rhombohedral BaSrSn₂F₁₂ in R3̄m
functional: PBEsol
effective mass of electrons: 0.58 m_0

KLiZnTe2 in I-4m2, (100) surface, 17.3 Å film
functional: HSE06
E_vac − E_CBM: 2.9 eV